When Mo substituting for Zr (15-fold site) in MgZr3N (space group Cmcm) (1 in 18) is calculated with r2SCAN meta-GGA, the ΔE_sub is 1.56 eV. We ran DFT (PBEsol) on a substitutional Sb impurity at the Mn site in full-Heusler MnCo₂Ge (1 in 8) and found that its ΔE_sub is 2.08 eV. When Co substituting for Ir in MgNbIrNi (space group F-43m) (1 in 8) is calculated with PET-OMat-S (machine-learned potential), the ΔE_sub is 1.03 eV. When a substitutional Ga impurity at the Sn site in Cu₂CdSnS₂Se₂ (space group C2, monoclinic) (1 in 4) is calculated with optB88-vdW (remark: doubtful: it includes the strain energy of another functional's geometry), the ΔE_sub is -0.55 eV. When a substitutional Re impurity at the Zn site in chalcopyrite zinc tin phosphide (space group I-42d, tetragonal) (1 in 8) is calculated with PET-OMat-S (machine-learned potential), the ΔE_sub is 2.14 eV. We ran PET-OMat-S (machine-learned potential) on Ru substituting for Fe in ZrFeZn4 (space group F-43m) (1 in 4) and found that its ΔE_sub is -1.16 eV. We ran r2SCAN+rVV10 on a substitutional Sb impurity at the P site (site 2 of 4) in Ga₃Al₄P₄As₃ (space group R3m, rhombohedral) (1 in 12) (remark: doubtful: it includes the strain energy of another functional's geometry) and found that its ΔE_sub is 0.97 eV. We ran r2SCAN+rVV10 on a substitutional Mg impurity at the Cu site (9-fold site) in KCu₃Se₂ (space group C2/m, monoclinic) (1 in 18) and found that its ΔE_sub is -0.72 eV. We ran PET-OMat-S (machine-learned potential) on a substitutional Sn impurity at the Zn site (8-fold site) in Au₅AgZn₄ (space group P4/mmm, tetragonal) (1 in 16) and found that its ΔE_sub is 0.83 eV. When a substitutional Cd impurity at the Ga site in Y₂Ir₃GaSi₄ (space group P-4m2, tetragonal) (1 in 4) is calculated with r2SCAN+D3(BJ)-ATM+SOC, the ΔE_sub is 0.66 eV. When a substitutional Si impurity at the Al site in MgLa₂Al (space group P4/mmm, tetragonal) (1 in 8) is calculated with rev-vdW-DF2 (remark: doubtful: it includes the strain energy of another functional's geometry), the ΔE_sub is -0.36 eV. We ran MACE-MPA-0 (machine-learned potential) on a substitutional Sn impurity at the Ga site in Ga₆Ge₅ (space group R-3c, rhombohedral) (1 in 36) and found that its ΔE_sub is 0.23 eV. When a substitutional As impurity at the Sb site in ScPd₆Sb (space group P4/mmm, tetragonal) (1 in 4) is calculated with r2SCAN meta-GGA, the ΔE_sub is 0.93 eV. We ran DFT (PBEsol) on a substitutional Tl impurity at the In site in Mg₉InSn₂ (space group P4/mmm, tetragonal) (1 in 4) and found that its ΔE_sub is 0.12 eV. We ran DFT (PBEsol) on a substitutional Pb impurity at the Sn site (8-fold site) in YMn₆Ga₂Sn₄ (space group P6/mmm, hexagonal) (1 in 12) and found that its ΔE_sub is 0.89 eV. When a substitutional I impurity at the Te site (site 2 of 6) in CsSiTe₃ (space group Cc, monoclinic) (1 in 24) is calculated with HSE06 hybrid DFT, the ΔE_sub is 0.38 eV.